Bi₃SmO₆ (space group Pa3̄, cubic) | HSE06 hybrid DFT (remark: 4f levels left out) | computed smallest direct gap: 3.93 eV | computed band-gap energy (incl. SOC): 3.69 eV
CrBi₄Si₅O₁₈ (space group Pm, monoclinic) | HSE06 hybrid DFT | computed smallest direct gap: 3.82 eV | calculated density: 5.47 g/cm3 | energy above the convex hull of competing phases: 29 meV per atom
ZrCa₂O₄ (space group Pbam, orthorhombic) | HSE06 hybrid DFT | computed smallest direct gap: 5.47 eV | computed band-gap energy (incl. SOC): 5.47 eV
Sr3Al2N4 (space group Pnna) | HSE06 hybrid DFT | computed smallest direct gap: 3.08 eV | computed band-gap energy (incl. SOC): 3.01 eV
CaK₄Br₆ (space group R3̄c, rhombohedral) | HSE06 hybrid DFT | computed smallest direct gap: 5.62 eV
Sc4In2O9 (space group P-3c1) | r2SCAN meta-GGA | computed smallest direct gap: 4.44 eV
MnCuCl₃ (space group R3̄, rhombohedral) | DFT (PBEsol) | computed smallest direct gap: 1.76 eV
Ba2Mg3F10 (space group C2/m) | HSE06 hybrid DFT | computed smallest direct gap: 9.50 eV
NbO₅As (space group P4/n, tetragonal) | r2SCANh | computed smallest direct gap: 4.91 eV | calculated density: 4.69 g/cm3 | energy above the convex hull of competing phases: -52 meV per atom
Bi₃SbS₆ (space group P2₁/m, monoclinic) | HSE06 hybrid DFT | computed smallest direct gap: 1.65 eV | computed band-gap energy (incl. SOC): 1.24 eV | calculated density: 5.77 g/cm3 | energy above the convex hull of competing phases: 25 meV per atom
ZnHg₂Te₃ (space group Cc, monoclinic) | HSE06 hybrid DFT | computed smallest direct gap: 0.59 eV | computed band-gap energy (incl. SOC): 0.29 eV
Bi₂Sr₄Te (space group I4̄2d, tetragonal) | HSE06 hybrid DFT | computed smallest direct gap: 1.52 eV
Pt₃PdAg₂S₈ (space group P2/m, monoclinic) | HSE06 hybrid DFT | computed smallest direct gap: 1.54 eV | computed band-gap energy (incl. SOC): 1.09 eV
MoSmO₄Cl (space group C2/m, monoclinic) | HSE06 hybrid DFT (remark: 4f levels left out) | computed smallest direct gap: 4.42 eV
Ga₃Lu₂La₃O₁₂ garnet | HSE06 hybrid DFT | computed smallest direct gap: 4.76 eV | computed band-gap energy (incl. SOC): 4.72 eV
NdB₃O₆ (space group C2/c, monoclinic) | HSE06 hybrid DFT (remark: 4f levels left out) | computed smallest direct gap: 7.45 eV | computed band-gap energy (incl. SOC): 7.37 eV
CdAg₂SiTe₃S (space group Cm, monoclinic) | HSE06 hybrid DFT | computed smallest direct gap: 1.20 eV | computed band-gap energy (incl. SOC): 1.08 eV
rock-salt MgS | r2SCANh | computed smallest direct gap: 5.24 eV | calculated density: 2.67 g/cm3 | energy above the convex hull of competing phases: -853 meV per atom [observed: density = 2.68 g/cm³ (pycnometry)]
In₂AgSbTe₂ (space group I4̄m2, tetragonal) | HSE06 hybrid DFT | computed smallest direct gap: 0.49 eV | computed band-gap energy (incl. SOC): 0.26 eV
ZnCs₂Br₄ (space group Pnma, orthorhombic) | HSE06 hybrid DFT | computed smallest direct gap: 5.16 eV | computed band-gap energy (incl. SOC): 5.04 eV
CuY₃SiS₇ (space group P6₃, hexagonal) | r2SCANh | computed smallest direct gap: 2.90 eV | computed band-gap energy (incl. SOC): 2.68 eV | calculated density: 4.02 g/cm3 | energy above the convex hull of competing phases: -30 meV per atom [observed: density = 4.069 g/cm³ (hexagonal, X-ray density)]
ZnHgSiS₄ (space group I4̄, tetragonal) | HSE06 hybrid DFT | computed smallest direct gap: 3.14 eV | computed band-gap energy (incl. SOC): 2.86 eV
GaHg₂CuS₄ (space group Pmn2₁, orthorhombic) | r2SCANh | computed smallest direct gap: 0.93 eV | computed band-gap energy (incl. SOC): 0.92 eV | calculated density: 6.27 g/cm3 | energy above the convex hull of competing phases: 26 meV per atom
CsAg2AuTe2 (space group C2/m) | HSE06 hybrid DFT | computed smallest direct gap: 1.09 eV